| formula | space group | method | result |
|---|---|---|---|
| Ag2TiO3 | C2/c | r2SCAN | density 6.48 g/cm³; energy above competing phases 9 meV/atom; cohesive energy 4.89 eV/atom |
| half-Heusler LiCdP | F-43m | r2SCAN | density 4.42 g/cm³; energy above competing phases -83 meV/atom; cohesive energy 2.58 eV/atom |
| tetragonal AgAl3As2Se2 | P-4m2, #115 | r2SCAN | density 4.34 g/cm³; energy above competing phases 19 meV/atom; cohesive energy 3.72 eV/atom |
| tetragonal Zr5TaSi4 | P4/m, #83 | r2SCAN+rVV10 | density 6.89 g/cm³; energy above competing phases 7 meV/atom; cohesive energy 6.67 eV/atom; states at Fermi level 0.57 per eV per atom |